DFT results

Q: What does HSE06+D3(BJ) give for triclinic HfTiZr<sub>2</sub>Se<sub>2</sub>Te<sub>6</sub> (#1)?
A: The DOS within ~0.4 eV of E<sub>F</sub> is 0.169 states/eV per atom.